compound & space group & system & method & result \\
\hline
Ru4CuAl5 intermetallic & - & (110) slab, t_film ≈ 9 Å, surface ∥ parent {310}_cubic, outermost Ru → Pt & DFT (PBEsol) & workfunction 4.54 eV \\
NiGa2Al intermetallic & #63 & - & PET-OMat-S (machine-learned potential) & average volume per atom 14.9 Å³ per atom \\
hafnium oxide Hf6O & #148 & Zr substituting for Hf (ZrHf), site fraction 1/24 & N12 & electronic density of states near the Fermi level (within about 0.4 eV) 0.622 states/eV per atom \\
gold copper fluoride AuCuF6 & #14 & - & DFT (r2SCAN) & lowest q = 0 optical phonon frequency ν_opt (minus sign if imaginary) 62.26 1/cm \\